DFT results

| Compound | Theory | Remark | Result |
|---|---|---|---|
| amorphous Zr51Si29N20 | r2SCAN meta-GGA | a learned potential made the glass; this method failed its lab check | total thermal conductivity λ at T = 600 K 6.44 W/(m K) |
| amorphous Cu90Hf10 | r2SCAN meta-GGA | a learned potential made the glass; some cells are partly ordered; this method failed its lab check | total thermal conductivity λ at T = 600 K 17.1 W/(m K) |
| amorphous Ni50Ta30B20 | r2SCAN meta-GGA | a learned potential made the glass; this method failed its lab check | total thermal conductivity λ at T = 100 K 1.73 W/(m K); total thermal conductivity λ at T = 150 K 2.45 W/(m K); total thermal conductivity λ at T = 200 K 3.14 W/(m K); total thermal conductivity λ at T = 250 K 3.83 W/(m K); total thermal conductivity λ at T = 400 K 5.90 W/(m K); total thermal conductivity λ at T = 500 K 7.31 W/(m K) |
| glassy Ni–Ir–Al–P (36 at.% Ni, 28 at.% Ir, 20 at.% Al and 16 at.% P) | r2SCAN meta-GGA | a learned potential made the glass; this method failed its lab check | total thermal conductivity λ at T = 100 K 1.69 W/(m K); total thermal conductivity λ at T = 150 K 2.40 W/(m K); total thermal conductivity λ at T = 200 K 3.08 W/(m K); total thermal conductivity λ at T = 250 K 3.76 W/(m K); total thermal conductivity λ at T = 400 K 5.77 W/(m K); total thermal conductivity λ at T = 500 K 7.12 W/(m K) |
| glassy Zr–Nb–Ta (50 at.% Zr, 29 at.% Nb and 21 at.% Ta) | r2SCAN meta-GGA | a learned potential made the glass; some cells are partly ordered; this method failed its lab check | total thermal conductivity λ at T = 600 K 12.2 W/(m K) |
| glassy PdSi (atomic ratio Pd:Si = 80:20) | r2SCAN meta-GGA | a learned potential made the glass; this method failed its lab check | total thermal conductivity λ at T = 100 K 3.08 W/(m K); total thermal conductivity λ at T = 150 K 4.44 W/(m K); total thermal conductivity λ at T = 200 K 5.79 W/(m K); total thermal conductivity λ at T = 250 K 7.17 W/(m K); total thermal conductivity λ at T = 400 K 11.4 W/(m K); total thermal conductivity λ at T = 500 K 14.1 W/(m K) |
| amorphous W79N21 | r2SCAN meta-GGA | a learned potential made the glass; some cells are partly ordered; this method failed its lab check | total thermal conductivity λ at T = 100 K 1.88 W/(m K); total thermal conductivity λ at T = 150 K 2.66 W/(m K); total thermal conductivity λ at T = 200 K 3.40 W/(m K); total thermal conductivity λ at T = 250 K 4.13 W/(m K); total thermal conductivity λ at T = 400 K 6.30 W/(m K); total thermal conductivity λ at T = 500 K 7.76 W/(m K) |
| amorphous Zr62Ti38 | r2SCAN meta-GGA | a learned potential made the glass; some cells are partly ordered; this method failed its lab check | total thermal conductivity λ at T = 100 K 2.05 W/(m K); total thermal conductivity λ at T = 150 K 2.89 W/(m K); total thermal conductivity λ at T = 200 K 3.69 W/(m K); total thermal conductivity λ at T = 250 K 4.49 W/(m K); total thermal conductivity λ at T = 400 K 6.90 W/(m K); total thermal conductivity λ at T = 500 K 8.54 W/(m K) |
| glassy Ni–Ti (65 at.% Ni and 35 at.% Ti) | r2SCAN meta-GGA | a learned potential made the glass; some cells are partly ordered; this method failed its lab check | total thermal conductivity λ at T = 600 K 8.79 W/(m K) |
| amorphous Zr59B25Ti16 | r2SCAN meta-GGA | a learned potential made the glass; this method failed its lab check | total thermal conductivity λ at T = 100 K 1.75 W/(m K); total thermal conductivity λ at T = 150 K 2.47 W/(m K); total thermal conductivity λ at T = 200 K 3.15 W/(m K); total thermal conductivity λ at T = 250 K 3.82 W/(m K); total thermal conductivity λ at T = 400 K 5.85 W/(m K); total thermal conductivity λ at T = 500 K 7.24 W/(m K) |
| glassy ZrB (atomic ratio Zr:B = 80:20) | r2SCAN meta-GGA | a learned potential made the glass; this method failed its lab check | total thermal conductivity λ at T = 100 K 1.91 W/(m K); total thermal conductivity λ at T = 150 K 2.69 W/(m K); total thermal conductivity λ at T = 200 K 3.44 W/(m K); total thermal conductivity λ at T = 250 K 4.18 W/(m K); total thermal conductivity λ at T = 400 K 6.42 W/(m K); total thermal conductivity λ at T = 500 K 7.94 W/(m K) |
| glassy W–Al–Ni (65 at.% W, 19 at.% Al and 16 at.% Ni) | r2SCAN meta-GGA | a learned potential made the glass; some cells are partly ordered; this method failed its lab check | total thermal conductivity λ at T = 600 K 9.77 W/(m K) |